Calculated properties

Crystal, Space group, Case, Functional, Remark, Result
dissociation step O2(ad) → 2 O(ad) on tetragonal WSi2(112) with Si termination and 12.9 × 10¹⁴ preadsorbed O atoms per cm², -, slab area 1.24 × 10⁻¹⁴ cm² per cell, optB88-vdW//rev-vdW-DF2, "the same calculation in rev-vdW-DF2 missed its lab check on clean surfaces' barriers; the surface itself rearranges; the layer rearranges into a higher form than its reference, and a lower one may exist; it may split as it lands; may include a further rebuilding of the surface", "intrinsic activation energy of the surface step, from the adsorbed reactant 0.40 eV"
gaseous Zn(OH)(dmap), -, name: (1-dimethylamino-2-propoxo)(hydroxo)zinc, binary-encounter-Bethe (BEB) theory on G0W0 levels//ωB97X-D3(BJ), not checked against measurements, total electron-impact ionization cross section at 10 eV 0.121 Å²; total electron-impact ionization cross section at 12 eV 0.817 Å²; total electron-impact ionization cross section at 15 eV 2.64 Å²; total electron-impact ionization cross section at 20 eV 6.99 Å²; total electron-impact ionization cross section at 30 eV 13.8 Å²; total electron-impact ionization cross section at 50 eV 20.2 Å²
SiHFI2 + HF → SiF2I2 + H2 (gas-phase protonolysis), -, -, ωB97X-D3(BJ), -, d(Si–F) of the new bond in the first product 1.58 Å; Mayer bond order of the new Si-F bond in the first product 1.19; partial atomic charge (Hirshfeld) on Si in product 1 0.39 e; new H-H bond length (product 2) 0.76 Å; Mayer bond order of the new H-H bond in the second product 1.00
wurtzite AlN, -, "complex formed by the N vacancy and Al-site Ge, net spin moment: 1 μB for charge -1, 0 μB for charge -2, metastable defect configuration for charge -1", HISS, one charge is never the lowest (negative U); such values missed their lab check, "Eem for electron capture at q = -1 (vertical, if radiative) 0.87 eV; vertical photoionisation energy for electron release from charge state -2 3.02 eV; vertical luminescence energy for valence-band hole capture, initial defect charge -2 3.59 eV; vertical excitation energy from the VBM to the defect level, initial charge state -1 5.74 eV"
"GaN(10-10) with one OH on each top Ga and one H on each top N, after adsorption of 2.0 HCl per nm²", -, "removal of one surface atom as NH3(g), periodic surface cell, 0.99 nm² in area", r2SCAN+rVV10, not checked against measurements; an upper bound, "lowest removal energy found among the sites, with any ligands supplied by the surface 0.44 eV"
a shorted capacitor of tetragonal (P4mm) PbZr0.5Ti0.5O3 (001) between Rh(001) electrodes, -, "17 cation planes thick, ending in PbO, ordered alloy, fcc Rh strained to fit the film, single domain", RPBE on r2SCAN+rVV10 geometries, not checked against measurements; the electrode is strained by up to 6.0%; an interface reacted, out-of-plane electric field Ez inside the film (negative if antiparallel to P) 0.0 MV/cm
ZrHfO4, "Pc, no. 7", "complex formed by the O vacancy and Hf-site Sr, polar orthorhombic phase, Hf and Zr in alternate (001) planes, charge +1, spin 1/2, on the O site with 2 Hf and 1 Zr at a mean 2.11 Å, about C1 symmetry, nucleus: O with 2 Hf at 2.11 to 2.18 Å, 1 O at 2.20 Å and 1 Zr at 2.21 Å, 2.2 Å from the atom with the most spin", HSE06, this charge is never the stable one, isotropic ¹⁷O hyperfine constant A_iso -63.3 MHz; ¹⁷O anisotropic HFCC A_aniso (A∥ = A_iso + 2A_aniso) -77.3 MHz; ¹⁷O quadrupole coupling constant -7.39 MHz; electric field gradient asymmetry parameter 0.09; net spin within the atom's Voronoi cell 0.482 electrons; Ns↑ − Ns↓ in the atom's PAW sphere 0.011 electrons
4-layer stack of WSi2N4 in AbBcBbA BcCaCcB CaAbAaC BcCaCcB stacking, -, "atomic planes listed from the bottom, A/B/C for anions and a/b/c for cations", LDA, not checked against measurements; the LDA lacks long-range dispersion, interlayer binding energy Eb per interface 9.83 meV/Å^2
pyridine adsorbed on β-Si3N4(10-10) with 4.5 NH2 and 4.5 NH per nm², -, molecularly adsorbed at 0.76 per nm², ωB97M-V//r2SCAN+rVV10, not checked against measurements, ΔE_ads (negative means binding) -0.64 eV
Rh, "Fm-3m, no. 225", "interstitial O paired with Ru substituting for Rh, 108-atom host supercell", RPBE on rescaled r2SCAN geometries, "not checked against measurements; only an order of magnitude, with no vibrational entropy", "log₁₀ Keq for the pairing reaction X + Y ⇌ XY at 100 °C (dilute limit, concentrations normalized per host atom) 2.5; log₁₀ Keq for the pairing reaction X + Y ⇌ XY at 400 °C (dilute limit, concentrations normalized per host atom) 1.8"
TiAlN2, I41/amd, "Mg on Al's site, an ordered alloy", r²SCAN, not checked against measurements, "Mg impurity formation energy, referenced to bulk Mg and bulk Al -0.29 eV"
wurtzite-type Zn0.67Mg0.33O with beryllium substituted on 4.17% of the cation sites, -, "no applied stress, one SQS realization with cell contents Zn30Mg16Be2O48", HSE06, the same calculation in r2SCAN+rVV10 missed its lab check, electronic dielectric constant in the basal plane 3.31; high-frequency dielectric constant parallel to the c axis 3.37
reaction Ni(iPr-amd)2* → Ni(iPr-amd)* + iPr-amd* on Al/Ni-terminated NiAl(110) precovered with 3.0 C2H5 per nm², -, "1.64 nm² cell, iPr-amd: N,N'-diisopropylacetamidinate", r2SCAN+rVV10//rev-vdW-DF2, the same calculation in rev-vdW-DF2 missed its lab check on clean surfaces' barriers; the surface itself rearranges; DFT didn't follow the whole path, "intrinsic activation energy of the surface step, from the adsorbed reactant 0.76 eV"
zinc blende InP, -, "complex formed by interstitial H and P-site C, charge 0, atom: In with 1 C at 2.22 Å and 3 P at 2.58 to 2.60 Å, 2.2 Å from the defect", HSE06 ΔSCF on r2SCAN geometries, "such values missed their lab check, which had only other elements; one k-point can split like atoms by about 0.3 eV", In 3d core-level shift relative to the perfect crystal -0.24 eV
"Al(N(CH3)2)2(ads) + CuCl(ads) → Al(N(CH3)2)2Cl(ads) + Cu(ads) on η2-CuAl(001) with mixed Al/Cu termination, axes b < c < a", -, -, r2SCAN+rVV10//rev-vdW-DF2, the same calculation in rev-vdW-DF2 missed its lab check, ΔE‡ from the separately adsorbed reactants 1.18 eV
oxygen vacancy with an added hydrogen atom near the interface of orthorhombic Hf0.5Zr0.5O2(100) deposited on amorphous SiO2, -, located 1.8 Å inside the orthorhombic Hf0.5Zr0.5O2 layer from interface 1, HISS, one site in one model; not checked against measurements, "detachment energy of hydrogen as a free atom, with the charge state staying at +1 3.76 eV; detachment energy of hydrogen as a free atom, with the charge state staying at 0 2.87 eV; detachment energy of hydrogen as a free atom, with the charge state staying at -1 3.42 eV; binding energy (positive if bound) relative to a free H atom (Fermi level at the CBM of orthorhombic Hf0.5Zr0.5O2) 2.84 eV"